Relaxed structures from a DFT study of the etch step CH3F(g) → CH3 (on 3 Ta) + F (on 3 Ta) (CH3F breaking its C-F bond) on bare θ-TaN(0001), ending in Ta

They can include metastable forms and reference structures, such as a clean host or a free molecule. Learned potentials proposed many of the starting structures, and made any amorphous part.

A slab (CFH3N36Ta48), relaxed in r2SCAN+rVV10 with the first 36 atoms held:
89
Lattice="10.1499 0 0 -5.0749 8.79 0 0 0 25" pbc="T T F"
Ta 0 0 6
Ta 5.075 0 6
Ta 2.537 1.465 6
Ta 7.612 1.465 6
Ta 0 2.93 6
Ta 5.075 2.93 6
Ta -2.537 4.395 6
Ta 2.537 4.395 6
Ta 0 5.86 6
Ta 5.075 5.86 6
Ta -2.537 7.325 6
Ta 2.537 7.325 6
N 3.383 0 7.44
N 8.458 0 7.44
N 0.846 1.465 7.44
N 5.921 1.465 7.44
N -1.692 2.93 7.44
N 3.383 2.93 7.44
N 0.846 4.395 7.44
N 5.921 4.395 7.44
N -1.692 5.86 7.44
N 3.383 5.86 7.44
N -4.229 7.325 7.44
N 0.846 7.325 7.44
Ta 0 0 8.88
Ta 5.075 0 8.88
Ta 2.537 1.465 8.88
Ta 7.612 1.465 8.88
Ta 0 2.93 8.88
Ta 5.075 2.93 8.88
Ta -2.537 4.395 8.88
Ta 2.537 4.395 8.88
Ta 0 5.86 8.88
Ta 5.075 5.86 8.88
Ta -2.537 7.325 8.88
Ta 2.537 7.325 8.88
N 3.384 0 10.322
N 8.458 0 10.322
N 0.846 1.465 10.322
N 5.921 1.465 10.322
N -1.693 2.932 10.325
N 3.384 2.93 10.322
N 0.846 4.395 10.322
N 5.923 4.395 10.324
N -1.693 5.858 10.324
N 3.383 5.86 10.322
N -4.229 7.325 10.322
N 0.845 7.325 10.322
Ta 0 0 11.767
Ta 5.075 -0.001 11.768
Ta 2.538 1.465 11.766
Ta 7.612 1.466 11.77
Ta -0.001 2.931 11.77
Ta 5.077 2.93 11.77
Ta -2.537 4.395 11.779
Ta 2.538 4.395 11.768
Ta -0.001 5.858 11.77
Ta 5.077 5.86 11.769
Ta -2.538 7.323 11.769
Ta 2.537 7.325 11.766
N 3.383 0 13.174
N 8.457 0 13.174
N 0.846 1.466 13.174
N 5.92 1.464 13.177
N -1.694 2.934 13.189
N 3.385 2.929 13.174
N 0.847 4.395 13.177
N 5.929 4.395 13.189
N -1.696 5.852 13.189
N 3.383 5.86 13.174
N -4.23 7.327 13.174
N 0.845 7.323 13.174
Ta 0 0 14.645
Ta 7.62 1.447 14.64
Ta 2.538 1.465 14.642
Ta 0.012 2.914 14.64
Ta 5.058 2.93 14.639
Ta 2.54 4.396 14.645
Ta 0.009 5.875 14.639
Ta 5.06 5.863 14.634
Ta -2.532 7.34 14.634
Ta 2.537 7.324 14.642
Ta -0.003 8.788 14.645
Ta -2.539 4.397 14.72
F -2.478 4.297 17.001
H 6.068 5.275 17.791
H -2.52 6.172 17.798
C -3.009 5.215 17.967
H 7.382 4.787 18.935

A slab (CFH3N36Ta48), relaxed in r2SCAN+rVV10 with the first 36 atoms held:
89
Lattice="10.1499 0 0 -5.0749 8.79 0 0 0 25" pbc="T T F"
Ta 0 0 6
Ta 5.075 0 6
Ta 2.537 1.465 6
Ta 7.612 1.465 6
Ta 0 2.93 6
Ta 5.075 2.93 6
Ta -2.537 4.395 6
Ta 2.537 4.395 6
Ta 0 5.86 6
Ta 5.075 5.86 6
Ta -2.537 7.325 6
Ta 2.537 7.325 6
N 3.383 0 7.44
N 8.458 0 7.44
N 0.846 1.465 7.44
N 5.921 1.465 7.44
N -1.692 2.93 7.44
N 3.383 2.93 7.44
N 0.846 4.395 7.44
N 5.921 4.395 7.44
N -1.692 5.86 7.44
N 3.383 5.86 7.44
N -4.229 7.325 7.44
N 0.846 7.325 7.44
Ta 0 0 8.88
Ta 5.075 0 8.88
Ta 2.537 1.465 8.88
Ta 7.612 1.465 8.88
Ta 0 2.93 8.88
Ta 5.075 2.93 8.88
Ta -2.537 4.395 8.88
Ta 2.537 4.395 8.88
Ta 0 5.86 8.88
Ta 5.075 5.86 8.88
Ta -2.537 7.325 8.88
Ta 2.537 7.325 8.88
N 3.384 0 10.322
N 8.459 0 10.322
N 0.845 1.465 10.322
N 5.921 1.465 10.322
N -1.693 2.932 10.324
N 3.383 2.93 10.322
N 0.845 4.395 10.322
N 5.923 4.395 10.325
N -1.693 5.858 10.325
N 3.383 5.86 10.322
N -4.229 7.325 10.322
N 0.845 7.325 10.322
Ta 0 0 11.768
Ta 5.075 0 11.768
Ta 2.537 1.465 11.767
Ta 7.612 1.467 11.769
Ta -0.001 2.932 11.768
Ta 5.076 2.93 11.77
Ta -2.538 4.395 11.779
Ta 2.538 4.395 11.768
Ta -0.001 5.859 11.77
Ta 5.077 5.86 11.77
Ta -2.538 7.323 11.77
Ta 2.538 7.325 11.767
N 8.458 0 13.174
N 0.845 1.465 13.174
N 5.92 1.464 13.176
N -1.697 2.938 13.189
N 3.383 2.929 13.175
N 0.847 4.395 13.176
N 5.927 4.395 13.189
N -1.695 5.855 13.189
N 3.385 5.86 13.175
N -4.23 7.326 13.177
N 0.846 7.324 13.175
N -1.693 8.789 13.175
Ta -0.001 0.002 14.645
Ta 2.537 1.466 14.643
Ta 7.62 1.452 14.634
Ta 0.007 2.917 14.634
Ta 5.059 2.929 14.638
Ta 2.538 4.394 14.645
Ta 0.009 5.874 14.638
Ta 5.057 5.862 14.641
Ta -2.53 7.342 14.641
Ta 2.537 7.325 14.642
Ta 0.001 8.789 14.645
Ta -2.537 4.394 14.721
F -2.574 4.474 17.011
H 7.548 2.609 17.835
H -1.014 3.454 17.839
C 8.064 3.553 17.995
H 7.821 4.004 18.953
